First-principles data

CdZnTe2 in R3m by PBEsol → density 5.787 g/cm³, mean distance to the nearest neighbour 2.678 Å, lattice constant a 4.435 Å, lattice constant c 21.88 Å, mean distance from the Te site to its 4 nearest neighbours 2.725 Å
B2 ZnY in Pm-3m, no. 221, (001) in-plane biaxial strain of -1% by PBEsol → density 5.923 g/cm³, mean distance to the nearest neighbour 3.040 Å, shortest distance from Y to its first shell of neighbours 3.040 Å, longest distance from Y to its first shell of neighbours 3.040 Å
cubic BaF2 in Fm-3m by PBEsol → density 5.053 g/cm³; vs observed: density = 4.89 g/cm³ (printed as specific gravity)
Mg<sub>2</sub>STe in P-4m2, no. 115 by PBEsol → density 3.150 g/cm³, mean distance to the nearest neighbour 2.557 Å, lattice constant a 4.294 Å, lattice constant c 5.954 Å, mean distance from the Mg site to its 4 nearest neighbours 2.619 Å
rock-salt ScSe in Fm-3m by PBEsol → density 5.223 g/cm³, mean distance to the nearest neighbour 2.701 Å, lattice constant a 5.402 Å, mean distance from the Se site to its 6 nearest neighbours 2.701 Å; vs observed: a = 5.398 Å (NaCl type, 298 K)
chalcopyrite AlGaAs<sub>2</sub> by PBEsol → density 4.483 g/cm³, mean distance to the nearest neighbour 2.456 Å, lattice constant a 5.673 Å, lattice constant c 11.35 Å, mean distance from the As site to its 4 nearest neighbours 2.457 Å
V in Im-3m, +1.5% uniaxial strain along [001] by PBEsol → density 6.500 g/cm³, mean distance to the nearest neighbour 2.567 Å, shortest distance from V to its first shell of neighbours 2.567 Å, longest distance from V to its first shell of neighbours 2.567 Å, mean transverse strain -0.529 %; vs observed: unstrained V (Im-3m): density = 6.1 g/cm³ (293 K)
Sn<sub>2</sub>SrSb<sub>2</sub> in P-3m1, no. 164 by PBEsol → density 5.825 g/cm³, mean distance to the nearest neighbour 3.056 Å, lattice constant a 5.318 Å, lattice constant c 6.617 Å, mean distance from the Sn site to its 4 nearest neighbours 3.058 Å